DFT results

Compound  Space group  Case  Functional  Remark  Principal ¹³C hyperfine value (smallest in size) [MHz]  Principal ¹³C hyperfine value (middle in size) [MHz]  Principal ¹³C hyperfine value (largest in size) [MHz]  Core-polarization part of the isotropic ¹³C hyperfine coupling [MHz]
cubic diamond (carbon)  -  substitutional Cl atom, charge +1, spin 1, about C2v symmetry, nucleus: C with 4 C at 1.52 to 1.54 Å, 3.65 Å from the atom with the most spin, mean of 4 alike  HSE  -  6.56  6.70  8.90  -0.52
4H-silicon carbide  #186  Mn substitutional on Si, 4H polytype, charge +1, spin 1, on the hexagonal site of Si, about C3v symmetry, nucleus: C with 4 Si at 1.88 to 1.89 Å, 4.74 Å from the atom with the most spin, mean of 6 alike  HSE  may be spin-contaminated  0.05  0.14  -1.81  1.02